Simulation summary

tetragonal LiInO2, nickel on the lithium site, biaxial ε∥ = +1.2% on (001), 25% Ni; PW91 (remark: doubtful: the moment doesn't fit the electron count, so bands are partly filled on this k-mesh); calculated ε(lowest unoccupied) − ε(highest occupied): 0.000 eV
Ti3S5Se (P3m1, #156); LDA; mean density of states in a window of roughly ±0.4 eV centred on EF: 0.252 states/eV per atom
ScTaO4 (C2/c, #15), neutral tantalum-site vacancy, supercell size: 24 atoms; r2SCAN+rVV10; total spin moment per cell: 5 Bohr magnetons; maximum local spin moment: 1.022 Bohr magnetons
Cs2O, (11-20) film, thickness ~8 Å, K replacing the outermost Cs atoms; HSE06@PBE; EA: 1.29 eV
ordered Zr0.5Ti0.5O2, (100) film, thickness ~10 Å, Se replacing the outermost O atoms; HSE06; EA: 4.24 eV
ordered In0.5Ga0.5S0.5Se0.5 (R3m, #160), sheet, thickness of 3 layers; PBE+D3(BJ) (remark: doubtful); ionization energy: 4.86 eV
In2AlSb3 (I-4m2, #119), (100) face, 6.8 Å thick film; WC; ionization energy: 4.56 eV
Zn6S2Se3Te (P3m1); PBEsol; calculated widest band gap in the vicinity of the Fermi level: 0.281 eV; calculated ε(lowest unoccupied) − ε(highest occupied): 0.281 eV
ordered In0.5Al0.375Ga0.125S0.5Se0.5 (Pm, #6); r2SCAN+D4 (remark: doubtful); electron band mass: 0.61 m_0
Na4MoWO8 (F-43m); optB88-vdW (remark: doubtful); electron band mass: 7.00 m_0
PdNiSi2 (Pmm2); r2SCAN; lattice parameter c: 4.888 Å
ordered Zr0.5Ti0.5Si2 (F222, #22), neutral antisite titanium on the zirconium sublattice, vs. pure elements, 36 atoms/cell; PET-OMat-S (machine-learned potential); formation enthalpy: -0.10 eV
In2Al2P3As (Amm2), neutral As-on-Al antisite (next to 4 P), 32-atom cell; PBE; average outward movement of the atoms coordinating the defect site: 0.135 Å; maximum host-atom displacement Δr_max: 0.165 Å
YAl3O6 (R3), Ge substituting for Al (site 1 of 3), 8.33% Ge; PBEsol; total spin moment per cell: 0.990 Bohr magnetons; maximum local spin moment: 0.250 Bohr magnetons
ordered Ta0.5Nb0.5As0.5P0.5 (Imm2, #44), (100) face, 6.7 Å thick film; PBE; work function: 4.84 eV
AgInSn (Amm2, #38); PBE; calculated E_gap: 0.00 eV
TiSn2S6 (C2/m, #12), sheet, thickness of 2 layers; LDA; ionization energy: 6.52 eV
TiSi (Cmmm, #65); PBE; V/N: 14.6 A^3/atom
Nb2S5 (C2, #5), (100) face, 15.6 Å thick film; r2SCAN; surface formation energy: 0.23 J/m^2
ordered Ga0.5Al0.5As (Cm, #8); PBEsol; unit-cell parameter a: 17.45 Å; b: 4.016 Å; lattice parameter c: 8.031 Å; crystal density: 4.487 g/cc; mean distance to the closest neighbouring atom: 2.455 Å; angle between the a and c axes of the conventional cell: 103.3 °
ordered SrZr0.25Ti0.75O3 (Im-3m, #229); SevenNet-0+D3(BJ) (machine-learned potential); E_f: -3.27 eV per atom
ordered Zr0.75Ti1.25N (Amm2, #38); r2SCAN; mean density of states in a window of roughly ±0.4 eV centred on EF: 0.476 states/eV per atom
ZrMoTe8 (P422, #89), (100) face, 6.6 Å thick film; PBE; mean distance to the closest neighbouring atom: 2.800 Å; slab thickness d between the centres of the outermost atoms: 4.397 Å; smallest interatomic separation: 2.781 Å
Si2CGe (R3m); LDA; unit-cell parameter a: 3.325 Å; lattice parameter c: 18.10 Å; crystal density: 4.048 g/cc; mean distance to the closest neighbouring atom: 2.016 Å; smallest interatomic separation: 1.895 Å